{"formula": "orthorhombic nickel germanide", "sg": "#62", "xc": "r²SCAN", "lowest zone-centre optic mode frequency (negative when imaginary) [cm⁻¹]": 104.5}
{"formula": "Ti6CoSe2", "sg": "P-62m", "xc": "r²SCAN", "e-ph resistivity at 300 K (I ∥ ab) [micro-ohm cm]": 171.3, "ρph(300 K) along c [micro-ohm cm]": 22.55, "dimensionless electron–phonon coupling λel-ph": 0.359, "mean free path of electrons at 300 K [nm]": 3.778}
{"formula": "copper zinc indium sulfide Cu2ZnIn2S5", "sg": "#8", "xc": "PBEsol", "formation energy from the elements [eV per atom]": -0.6}
{"formula": "vanadium tungsten oxide V6WO12", "sg": "#148", "xc": "LDA", "net magnetization [μB/atom]": 0.6}
{"formula": "titanium aluminide (TiAl)", "sg": "#62", "xc": "r²SCAN", "compression modulus [GPa]": 123, "experiment": "TiAl (γ, P4/mmm): bulk modulus = 110 GPa (298 K)"}
{"formula": "Ti2VPt", "sg": "P4/mmm", "xc": "r2SCAN+SOC", "density of states within about 0.2 eV of the Fermi energy [states/eV per atom]": 0.878, "Fermi-surface average of vF [10⁵ m/s]": 3.537}
{"formula": "In2CoNiSb2", "sg": "R3m", "case": "-1% biaxial strain in the (10-10) plane", "xc": "N12", "calculated bandgap energy [eV]": 0.0}
{"formula": "strontium calcium iodide Sr2CaI6", "sg": "#189", "xc": "PBEsol", "formation energy from the elements [eV per atom]": -1.8}
{"formula": "Ti-Mn-Fe compound Ti3Mn2Fe", "sg": "#123", "case": "ε_biax = +3% in the (001) plane", "xc": "PBEsol", "density of states within about 0.2 eV of the Fermi energy [states/eV per atom]": 0.813, "spin polarization near the Fermi level [%]": -43.96, "largest single-site spin moment (m_max) [μ_B]": 0.861, "E(ε) − E(0) [meV/atom]": 25.62, "half-trace of the in-plane stress tensor (compression negative) [GPa]": 10.48}
{"formula": "ZrPdGe2", "sg": "P4/nmm", "case": "on the lattice of ZrAuGe2", "xc": "PBEsol", "remark": "doubtful", "density of states within about 0.2 eV of the Fermi energy [states/eV per atom]": 0.592}
{"formula": "YCoAl2", "sg": "Cmcm", "xc": "PBEsol", "density of states within about 0.2 eV of the Fermi energy [states/eV per atom]": 0.744}
{"formula": "LaGaTeSe", "sg": "#26", "xc": "HSE06", "highest zone-center phonon frequency of the computed cell [cm⁻¹]": 206.5, "enthalpy of mixing ΔH_mix from the Pmc21 end members LaGaSe2 and LaGaTe2 [meV/atom]": -1.316}